amorphous InGaZnO4 of low density (5.53 g/cm³), O atom (neighbours Zn at 1.87 Å (which has 4 O), Zn at 1.99 Å (5 O), In at 2.02 Å (5 O); 3.66 Å from the defect) at an O vacancy holding one H (charge -1; as H on metal; the missing O was bonded to 1 Ga and 2 Zn; nearest metals Zn at 1.8 Å, Zn at 2.5 Å, Ga at 2.7 Å, Zn at 3.4 Å and Ga at 3.8 Å) / LAK ΔSCF on r2SCAN geometries (remark: not checked against measurements; a learned potential made the glass; metals trap two of the electrons, and in HSE06 such forms are almost never as stable as charge +1; without the cell's charged background, about 0.2 eV higher per unit of positive charge) / O 1s core-level shift (CLS) from the mean O binding energy in the pristine film: -1.05 eV